CH2C(CH)CH* fragmentation step giving CH2CCH* + CH* on a RuAl(110) slab with an Al/Ru mixed termination
functional: r²SCAN+rVV10//rev-vdW-DF2
remark: not checked against measurements; the slab's lower magnetic state isn't used
reaction energy (each species adsorbed separately): -0.81 eV

H at an interstitial site in amorphous In-Sn oxide (In:Sn = 5:1 at. ratio)
functional: DD-PBE0
remark: a learned potential made the glass; not checked against measurements; some of its traps are shallow in r2SCAN, and may ionise in a larger cell
standard deviation over samples of the transition level (+1/-1, between each charge's most stable site): 0.20 eV

one bromine atom introduced into the amorphous TaN structure, mean over cells, without zero-point energy
functional: r²SCAN
remark: not checked against measurements; a saddle's energy may be too low, if the glass itself settled; a site's energy may be too low, if the glass itself settled; a most stable site has a host atom moved to another place, and a lower one may have been missed; a cell of the glass isn't fully settled; the settled glass's own saddles weren't calculated, which makes the barrier unsure; for H in metallic glasses such barriers are mostly above the measured ones; a learned potential made the glass
activation energy of diffusion: 5.26 eV

gas-phase proton-transfer reaction Ti(CH3O)2Br2 + CH3OH → Ti(CH3O)3Br + HBr
functional: ωB97X-D3(BJ)
activation entropy at 298 K and 1 bar (from separated reactants, singlet path): -171.7 J/(mol K)
zero-point contribution to the activation enthalpy (from separated reactants, singlet path): -9.1 kJ/mol

Cl⁻ attack on a Ti(OH)3-OTi(OH)3 cluster representing TiO2 with Ti–O bond rupture in aqueous medium, 3 further explicit waters, etchant at 1 mol/L, a path on which the metal first binds the new group
functional: r²SCAN-D4/SMD//B3LYP-D4
remark: this method missed its lab check; the metal has fewer neighbors than in many solids, so may react far more easily than its film; the metal may hold too few waters; ωB97M-V's barriers on metals are below measured ones; forms with a further bridge, which can be much lower, were left out
log10 of the Eyring rate per bond in s⁻¹ (25 °C, 1 mol/L of etchant): 0.9

baddeleyite-type HfO2, copper–barium complex (Cu(i)–Ba(Hf)), charge 0, spin 1/2, about C1 symmetry, nucleus: Cu with 4 O at 1.90 to 1.93 Å and 2 Hf at 2.55 to 2.56 Å, part of the defect and with the most spin
functional: HSE
remark: not checked against measurements
quadrupole coupling eQVzz/h of ⁶³Cu: 16.8 MHz
field-gradient asymmetry η: 0.71

initially clean (100) surface of cubic TaN after 10.4 N per nm² were each replaced by 2 O, removal of one surface atom as TaO(g), 0.77 nm² cell
functional: rev-vdW-DF2//r²SCAN+rVV10
remark: not checked against measurements; a rebuilt layer, which a real surface needn't reach; an upper bound; r2SCAN+rVV10's magnetism here may be an artefact; the slab may be too thin; the starting surface has a lower form
removal energy (at the easiest site found, with any ligands taken from the surface): 8.09 eV

bare (10-10) face of beta-Si3N4, N atom (bonded to 2 C and Si, and to Si of the surface) of intact adsorbed SiMe3(NMe2), coverage 0.76 per nm²
functional: PBEsol ΔSCF on r²SCAN+rVV10 geometries
remark: not checked against measurements; a bond of the surface opens
core-level N 1s binding-energy shift (relative to N bonded to 2 C and Si in gaseous SiMe3(NMe2)): 2.71 eV

a-InGaO (In:Ga = 1:2), O atom (bonded to 2 In and 1 Ga; 3.31 Å from the defect) at an O vacancy holding one H (charge -1; as H on metal; the missing O was bonded to 2 In and 1 Ga; nearest metals In at 1.9 Å, In at 1.9 Å, Ga at 1.9 Å, In at 3.3 Å and Ga at 3.5 Å)
functional: r²SCAN
remark: not checked against measurements; a learned potential made the glass; metals trap two of the electrons, and in HSE06 such forms are almost never as stable as charge +1; without the cell's charged background, about 0.2 eV higher per unit of positive charge; with the core hole its sign may differ
initial-state O 1s binding-energy shift (relative to its element's mean in the defect-free film): -0.45 eV
initial-state O 1s binding-energy shift (relative to the same atom without the defect): -0.13 eV

low-cristobalite SiO2(101) carrying 4.9 single (Q³) SiOH groups per 100 Å², reaction O-GaMe2* + glycol → O-GaMe(OCH2CH2OH)* + CH4 (co-reactant's ligand exchange; following O-H* + GaMe3 → O-GaMe2* + CH4; the grafted Ga is bonded to one O and one OH of the surface), 1.63 nm² cell
functional: transition-state theory on rev-vdW-DF2//r²SCAN+rVV10
remark: r2SCAN+rVV10 missed its lab check on barriers
log10 of the rate constant of crossing the barrier in s⁻¹ (from the adsorbed state, 100 °C): -2.6
log10 of the rate constant of crossing the barrier in s⁻¹ (from the adsorbed state, 200 °C): 0.5
log10 of the rate constant of crossing the barrier in s⁻¹ (from the adsorbed state, 300 °C): 2.5
log10 of the rate constant of crossing the barrier in s⁻¹ (from the adsorbed state, 400 °C): 3.9

Al3 Nb1 (I4/mmm), vacancy-mediated migration of iron, on Al's site, paired with a vacancy of Al
functional: RPBE on r²SCAN geometries
remark: the same calculation in r2SCAN missed its lab check
activation energy of diffusion at a fixed vacancy concentration: 1.11 eV

Si(100)-(2×1) with the dangling bond of each dimer atom saturated by H, band of the antisymmetric Al-C stretch of CH3 bonded to Al (one mode per cell) at the reacting site after the step Si-H* + AlMe3 → Si-AlMe2* + CH4, 1.2 nm² cell
functional: r²SCAN+rVV10
remark: the product may have lower forms
harmonic wavenumber: 699 cm-1
harmonic wavenumber with D in place of H: 644 cm-1

a-In–Ga–Zn–O with cation ratio In:Ga:Zn = 1:3:2, Ga atom (bonded to 4 O; 3.79 Å from the defect) at an O vacancy (charge +2; the missing O was bonded to 2 Ga; nearest metals Ga at 1.6 Å, Ga at 2.7 Å, Zn at 2.8 Å, Ga at 3.1 Å and In at 3.5 Å)
functional: r²SCAN
remark: such values missed their lab check; a learned potential made the glass; includes a lasting rearrangement of the glass
quadrupole coupling C_Q of ⁷¹Ga: 9.2 MHz
field-gradient asymmetry η: 0.74

Hf1 O4 Zr1 (Pc), lanthanum–carbon complex (La(Zr)–C(O)), polar orthorhombic phase, Hf and Zr in alternate (001) planes, charge -1, on the O site with 2 Hf at 2.13 to 2.25 Å and 2 Zr at 2.13 to 2.26 Å, atom: C with 1 O at 1.57 Å, 2 Hf at 2.12 to 2.36 Å, 1 Zr at 2.13 Å and 1 La at 2.47 Å, part of the defect
functional: HSE06 ΔSCF on r²SCAN geometries
remark: such values missed their lab check
core-level C 1s binding-energy shift (relative to C on O's site at charge -2): 2.66 eV

Al2 Sc1 (Fd-3m), freestanding 1.69 nm (110) film, 13 atomic layers, both faces Al-terminated, 300 K, current along [001]
functional: PBEsol on rescaled r²SCAN geometries
remark: not checked against measurements
ballistic conductance per width: 7.33 G₀/nm
ballistic conductance per cross-sectional area: 0.337 ×10¹⁵ S/m²
ratio to the bulk's ballistic conductance per area: 0.631
ratio to the bulk's conductivity (at the same constant relaxation time): 0.401

Y–O bond cleavage in Y(OH)F(H2O)-OY(OH)2(H2O) (a cluster model of Y2O3) by HF in aqueous solution, 3 further explicit waters, etchant at 1 mol/L, a path on which the metal first binds the new group
functional: r²SCAN-D4/SMD//B3LYP-D4
remark: this method missed its lab check; includes the metal's uptake of water; the metal may hold too few waters; forms with a further bridge, which can be much lower, were left out
Gibbs energy of the first transition state relative to the separated reactants (Y-F forms, 25 °C): -90.5 kJ/mol
Gibbs energy of the intermediate relative to the separated reactants (with the bond whole and a new group other than water on the metal, 25 °C): -127.7 kJ/mol
Gibbs energy of the second transition state relative to the separated reactants (Y-O breaks, 25 °C): -98.4 kJ/mol

isolated slab of 6 cation layers cleaved from bulk Fm-3m fluorite CeO2 parallel to (111), 1×2 cell, bare, doped with 1 Zr for Ce per 102 Å² cell, dopants in the second cation layer
functional: r²SCAN+rVV10
remark: not checked against measurements
mean effective coordination number of Zr: 7.9
mean bond length of Zr: 2.250 Å
mean Bader charge of Zr: 2.71 e
mean change in the bond vectors far from the dopants: 0.00 Å

diamond (C), substitutional cadmium, charge +1, spin 3/2, about Td symmetry, nucleus: C with 3 C at 1.49 Å and 1 Cd at 1.92 Å, with the most spin, mean of 4 alike
functional: HSE
isotropic ¹³C hyperfine coupling a: 18.8 MHz
axial ¹³C hyperfine coupling b (A∥ = a + 2b): 17.6 MHz
net spin on the atom (in its Voronoi cell): 0.435 electrons
net s spin on the atom (in its PAW sphere): 0.017 electrons
net p spin on the atom (in its PAW sphere): 0.291 electrons

loss of one H atom from adsorbed H2O2 to the Ir(111) surface, leaving OOH* and H*, at a PF3 precoverage of 2.9 per nm², 1.03 nm² cell
functional: harmonic transition-state theory on optB88-vdW//rev-vdW-DF2
remark: the same calculation in rev-vdW-DF2 missed its lab check on clean surfaces' barriers; may be too fast, as any rise to the separated fragments isn't counted; a reactant or product has no intact minimum; further bonds break past the saddle
log10 of the forward rate constant in s⁻¹ (200 °C): 7.1
log10 of the forward rate constant in s⁻¹ (300 °C): 8.1
log10 of the forward rate constant in s⁻¹ (400 °C): 8.7

As1 Ga1, platinum interstitial, charge +1, spin 1/2, about C1 symmetry, nucleus: As with 4 Ga at 2.46 to 2.54 Å and 1 Pt at 2.62 Å, 4.28 Å from the atom with the most spin
functional: DD-PBE0 on HSE06 geometries
remark: the isotropic part lacks core polarization
isotropic ⁷⁵As hyperfine coupling a: -2.95 MHz
axial ⁷⁵As hyperfine coupling b (A∥ = a + 2b): 17.6 MHz

Hf/Fe(100) (single adatom)
functional: RPBE
remark: the same calculation in r2SCAN+rVV10 missed its lab check on metal adatoms
adsorption energy from the free atom (negative if bound): -5.475 eV

hafnon (HfSiO4), yttrium–fluorine complex (Y(Hf)–F(O)), charge 0
functional: r²SCAN
Bader charge of O (one atom 2.2 Å from the defect's centre): -1.50 e
Bader charge of O (mean over 2 atoms 2.4 Å from the defect's centre): -1.50 e
Bader charge of O (mean over 2 atoms 2.5 Å from the defect's centre): -1.51 e
Bader charge of Si (one atom 2.8 Å from the defect's centre): 3.19 e
Bader charge of Hf (one atom 3.0 Å from the defect's centre): 2.73 e
Bader charge of O (mean over 2 atoms 3.2 Å from the defect's centre): -1.50 e

zinc-blende GaP (F-43m), Ti on Ga's site, charge 0, spin 1/2, about D2 symmetry, nucleus: P with 4 Ga at 2.36 Å, 5.96 Å from the atom with the most spin, mean of 4 alike
functional: r²SCAN on HSE06 geometries
remark: the isotropic part lacks core polarization
isotropic ³¹P hyperfine coupling a: -3.11 MHz
axial ³¹P hyperfine coupling b (A∥ = a + 2b): -0.70 MHz

one C atom interacting with a free-standing 1H-WSe2 monolayer containing one V_Se on its top face, where it lands from above
functional: r²SCAN+rVV10
harmonic wavenumber of the guest with the sheet held still (highest mode): 638 cm-1
harmonic wavenumber of the guest with the sheet held still (2nd highest mode): 633 cm-1
harmonic wavenumber of the guest with the sheet held still (3rd highest mode): 579 cm-1